{"formula": "monoclinic Sn3CaGeO9", "sg": "C2", "xc": "HSE", "enthalpy of mixing ΔH_mix from the C2 end members CaGe4O9 and CaSn4O9 [meV/atom]": 63.22}
{"formula": "CaSn2Ge2O9", "sg": "C2", "xc": "r²SCAN", "enthalpy of mixing ΔH_mix from the C2 end members CaGe4O9 and CaSn4O9 [meV/atom]": 50.31}